Calculated properties

[DFT (PBEsol)] AlCuAg2 (P4/mmm, tetragonal), at 16 GPa: near-Fermi-level density of states (DOS, window half-width ≈ 0.2 eV) = 0.272 states/eV per atom